With r2SCAN+rVV10, we obtain for (Bi, Sc) co-substituted perovskite SrTiO3 (1 Bi on Sr sites and 1 Sc on Ti sites per 8 formula units) (one quasi-random cell, stress-free, space group R3) (remark: not checked against measurements) an effective number of nearest neighbors around Bi of 5.7, a largest bismuth shift from the ideal position of 0.49 Å, an average Ti–ligand bond length of 1.942 Å, a minimum bond length around Ti of 1.856 Å, an effective number of nearest neighbors around Ti of 5.6 and a largest titanium shift from the ideal position of 0.16 Å.

With r2SCAN+rVV10, we obtain for perovskite CaTiO3 with 1 Bi for Ca and 1 Sc for Ti in 8 formula units (one quasi-random cell, stress-free, space group P1) (remark: not checked against measurements) an effective number of nearest neighbors around Bi of 7, a largest bismuth shift from the ideal position of 0.36 Å, an average Ti–ligand bond length of 1.952 Å, a minimum bond length around Ti of 1.875 Å, an effective number of nearest neighbors around Ti of 5.8 and a largest titanium shift from the ideal position of 0.12 Å.